DFT results

Within optB88-vdW, monoclinic SnInAg8Au2 in Cm is found to have a density of states within about 0.4 eV of the Fermi energy of 0.285 states/eV per atom and an enthalpy of mixing ΔH_mix from the Amm2 end members AuAg4Sn and AuAg4In of -0.041 meV per atom.
tetragonal AlCu2Sc3 in P4/mmm was studied in DFT-r2SCAN, where its density of states within about 0.4 eV of the Fermi energy equals 0.628 states/eV per atom.
tetragonal GaY3MgSi in I4/mmm was studied in DFT (LDA), where its density of states within about 0.4 eV of the Fermi energy equals 0.737 states/eV per atom.
tetragonal Pd4PtNiMg6 in I4/mmm was studied in HISS, where its density of states within about 0.4 eV of the Fermi energy equals 0.233 states/eV per atom.